First-principles data

V₃Mn₆Zn₂Cd [Cmmm, no. 65] by r²SCAN+rVV10 (remark: doubtful: it includes the strain energy of another functional's geometry) → alloy formation enthalpy from the P4/mmm parent compounds VMn₂Zn and VMn₂Cd 19.05 meV per atom